First-principles data

| Compound | Space group | Method | Result |
|---|---|---|---|
| Sr₂RhSb₂ | C2/m | r2SCAN+rVV10 | electrons per atom (filled shells, Rh 4d) 8.6; band centre from the Fermi level (filled shells, Rh 4d) -2.26 eV; electrons per atom (filled shells, Sb 5s) 1.7; band centre from the Fermi level (filled shells, Sb 5s) -9.29 eV; electrons per atom (filled shells, Sb 5p) 4.1; band centre from the Fermi level (filled shells, Sb 5p) -2.50 eV |
| LaIr₂GaP | P4/nmm | r2SCAN | electrons per atom (filled shells, Ga 4s) 1.1; band centre from the Fermi level (filled shells, Ga 4s) -6.87 eV; electrons per atom (filled shells, Ga 4p) 2.1; band centre from the Fermi level (filled shells, Ga 4p) -3.54 eV; electrons per atom (filled shells, P 3p) 3.4; band centre from the Fermi level (filled shells, P 3p) -5.60 eV |
| La2Pd2GeSb | P-6m2 | r2SCAN | electrons per atom (filled shells, La 5d) 1.9; band centre from the Fermi level (filled shells, La 5d) -2.15 eV; electrons per atom (filled shells, La 4f) 0.2; band centre from the Fermi level (filled shells, La 4f) -1.41 eV; electrons per atom (filled shells, Pd 4d) 9.3; band centre from the Fermi level (filled shells, Pd 4d) -2.98 eV |
| vanadyl molybdate | P4/n | r2SCAN+U+rVV10 | electrons per atom (filled shells, V 3d) 3.0; band centre from the valence band top (filled shells, V 3d) -3.30 eV; electrons per atom (filled shells, Mo 4d) 3.3; band centre from the valence band top (filled shells, Mo 4d) -5.49 eV; electrons per atom (filled shells, O 2p) 4.7; band centre from the valence band top (filled shells, O 2p) -3.81 eV |
| Y₄Sn₂Ge | C2/m | r2SCAN | electrons per atom (filled shells, Ge 4s) 1.4; band centre from the Fermi level (filled shells, Ge 4s) -8.44 eV; electrons per atom (filled shells, Ge 4p) 3.1; band centre from the Fermi level (filled shells, Ge 4p) -2.13 eV |
| CaHf(AsO₄)₂ | I-4m2 | r2SCAN | electrons per atom (filled shells, Hf 5d) 1.6; band centre from the valence band top (filled shells, Hf 5d) -3.33 eV; electrons per atom (filled shells, As 4s) 0.5; band centre from the valence band top (filled shells, As 4s) -8.12 eV; electrons per atom (filled shells, As 4p) 1.2; band centre from the valence band top (filled shells, As 4p) -4.54 eV |
| Ta₂AuZn | P4mm | r2SCAN | electrons per atom (filled shells, Ta 5d) 4.2; band centre from the Fermi level (filled shells, Ta 5d) -2.10 eV; electrons per atom (filled shells, Au 5d) 9.6; band centre from the Fermi level (filled shells, Au 5d) -5.31 eV; electrons per atom (filled shells, Zn 3d) 9.9; band centre from the Fermi level (filled shells, Zn 3d) -7.60 eV |
| Ba₂PtIn₂ | C2/m | r2SCAN | electrons per atom (filled shells, Ba 5p) 5.9; band centre from the Fermi level (filled shells, Ba 5p) -14.00 eV; electrons per atom (filled shells, Pt 5d) 9.2; band centre from the Fermi level (filled shells, Pt 5d) -2.94 eV; electrons per atom (filled shells, In 5s) 1.5; band centre from the Fermi level (filled shells, In 5s) -5.19 eV |
| NaIr₂Ga₂ | P4/mbm | r2SCAN | electrons per atom (filled shells, Ir 5d) 8.2; band centre from the Fermi level (filled shells, Ir 5d) -2.36 eV; electrons per atom (filled shells, Ga 4s) 1.1; band centre from the Fermi level (filled shells, Ga 4s) -7.18 eV; electrons per atom (filled shells, Ga 4p) 2.2; band centre from the Fermi level (filled shells, Ga 4p) -3.79 eV |
| Ni₄GaSn | Pmc2₁ | r2SCAN | electrons per atom (filled shells, Ni 3d) 8.9; band centre from the Fermi level (filled shells, Ni 3d) -1.84 eV; electrons per atom (filled shells, Ga 4s) 1.3; band centre from the Fermi level (filled shells, Ga 4s) -7.40 eV; electrons per atom (filled shells, Ga 4p) 2.5; band centre from the Fermi level (filled shells, Ga 4p) -4.14 eV |
| Ag₃TeSe | R32 | r2SCAN | electrons per atom (filled shells, Se 4p) 4.8; band centre from the Fermi level (filled shells, Se 4p) -2.81 eV |
| Cs₃RbNa₂Bi₂ | P3m1 | r2SCAN+rVV10 | electrons per atom (filled shells, Bi 6p) 4.7; band centre from the valence band top (filled shells, Bi 6p) -0.41 eV |
| HfGeVO₆ | P4₂nm | r2SCAN+U | electrons per atom (filled shells, V 3d) 2.9; band centre from the valence band top (filled shells, V 3d) -2.96 eV; electrons per atom (filled shells, O 2p) 4.9; band centre from the valence band top (filled shells, O 2p) -3.15 eV |
| MnOs₂O₈ | P-1 | r2SCAN+rVV10 | electrons per atom (filled shells, Mn 3d) 5.0; band centre from the valence band top (filled shells, Mn 3d) -3.05 eV; electrons per atom (filled shells, Os 5d) 4.9; band centre from the valence band top (filled shells, Os 5d) -6.48 eV; electrons per atom (filled shells, O 2p) 4.7; band centre from the valence band top (filled shells, O 2p) -4.83 eV |
| Ca₈RhAu₂ | C2/m | r2SCAN | electrons per atom (filled shells, Rh 4d) 9.2; band centre from the Fermi level (filled shells, Rh 4d) -1.96 eV; electrons per atom (filled shells, Au 5d) 9.9; band centre from the Fermi level (filled shells, Au 5d) -4.81 eV |
| HfMoCr | Imma | r2SCAN | electrons per atom (filled shells, Hf 5d) 2.9; band centre from the Fermi level (filled shells, Hf 5d) -1.74 eV; electrons per atom (filled shells, Mo 4d) 5.3; band centre from the Fermi level (filled shells, Mo 4d) -2.25 eV; electrons per atom (filled shells, Cr 3d) 5.0; band centre from the Fermi level (filled shells, Cr 3d) -1.84 eV |
| Ta₆GaAl | R-3 | r2SCAN | electrons per atom (filled shells, Ta 5d) 4.0; band centre from the Fermi level (filled shells, Ta 5d) -2.01 eV; electrons per atom (filled shells, Ga 4s) 1.1; band centre from the Fermi level (filled shells, Ga 4s) -7.33 eV; electrons per atom (filled shells, Ga 4p) 2.5; band centre from the Fermi level (filled shells, Ga 4p) -3.02 eV |
| Sr2Pd4InGa3 | P-4m2 | r2SCAN | electrons per atom (filled shells, Pd 4d) 9.4; band centre from the Fermi level (filled shells, Pd 4d) -3.28 eV; electrons per atom (filled shells, In 5s) 1.2; band centre from the Fermi level (filled shells, In 5s) -5.63 eV; electrons per atom (filled shells, In 5p) 2.1; band centre from the Fermi level (filled shells, In 5p) -2.85 eV |
| Nb5GaGe2 | I4/mcm | r2SCAN | electrons per atom (filled shells, Ge 4s) 1.2; band centre from the Fermi level (filled shells, Ge 4s) -9.76 eV; electrons per atom (filled shells, Ge 4p) 2.8; band centre from the Fermi level (filled shells, Ge 4p) -3.85 eV |
| BaCa₂MoN₄ | Pmn2₁ | r2SCAN | electrons per atom (filled shells, Ba 5p) 5.9; band centre from the valence band top (filled shells, Ba 5p) -11.78 eV; electrons per atom (filled shells, Mo 4d) 4.0; band centre from the valence band top (filled shells, Mo 4d) -3.12 eV; electrons per atom (filled shells, N 2p) 4.4; band centre from the valence band top (filled shells, N 2p) -1.63 eV |
| Tl₂CaOsO₆ | C2/m | r2SCAN | electrons per atom (filled shells, Tl 6s) 1.8; band centre from the valence band top (filled shells, Tl 6s) -3.39 eV; electrons per atom (filled shells, Tl 6p) 0.5; band centre from the valence band top (filled shells, Tl 6p) -3.36 eV; electrons per atom (filled shells, Os 5d) 4.6; band centre from the valence band top (filled shells, Os 5d) -6.28 eV |
| Zr₂IrZn | P2₁/m | r2SCAN | electrons per atom (filled shells, Zr 4d) 3.2; band centre from the Fermi level (filled shells, Zr 4d) -2.29 eV; electrons per atom (filled shells, Ir 5d) 8.0; band centre from the Fermi level (filled shells, Ir 5d) -3.26 eV; electrons per atom (filled shells, Zn 3d) 9.9; band centre from the Fermi level (filled shells, Zn 3d) -7.43 eV |
| LiU3O8 | Amm2 | r2SCAN+U | electrons per atom (filled shells, U 6d) 1.5; band centre from the valence band top (filled shells, U 6d) -4.06 eV; electrons per atom (filled shells, U 5f) 2.5; band centre from the valence band top (filled shells, U 5f) -1.68 eV; electrons per atom (filled shells, O 2p) 4.6; band centre from the valence band top (filled shells, O 2p) -3.00 eV |
| CuAu₁₄Zn | Amm2 | r2SCAN | electrons per atom (filled shells, Cu 3d) 9.8; band centre from the Fermi level (filled shells, Cu 3d) -2.39 eV; electrons per atom (filled shells, Au 5d) 9.8; band centre from the Fermi level (filled shells, Au 5d) -4.44 eV; electrons per atom (filled shells, Zn 3d) 10; band centre from the Fermi level (filled shells, Zn 3d) -7.73 eV |